| compound | space group | method | result |
|---|---|---|---|
| Hf2TiZn5 | I4/mmm | r2SCAN meta-GGA | average net Bader charge per Hf atom 1.00 e; average net Bader charge per Ti atom 1.17 e; average net Bader charge per Zn atom -0.63 e |
| Li3Mn2TaS6 | C2/m | r2SCAN meta-GGA | average net Bader charge per Li atom 0.90 e; average net Bader charge per Mn atom 1.29 e; average net Bader charge per Ta atom 2.28 e; average net Bader charge per S atom -1.26 e |